First-principles data

Within r2SCAN on r2SCAN+rVV10 geometries, a Si atom (in C8H11O2Si; bonded to 2 O and C, and to O of the surface) of the adsorbed product of the step O-H* + SiPh(OMe)3 → O-SiPh(OMe)2* + MeOH on a-SiO2 (4.1 OH/nm²) (coverage 0.69 per nm²) (remark: one small patch, and a learned potential made the glass; the surface is metastable, as it has a lower form; the product may have lower forms) is found to have a Bader atomic charge q(Si) in the electronic ground state of 3.10 e, a net Bader charge of the core-ionized silicon atom, core-hole charge included of 2.93 e and a core-hole-induced increase in the adsorbate's Bader electron count (overestimates CT) of 0.20.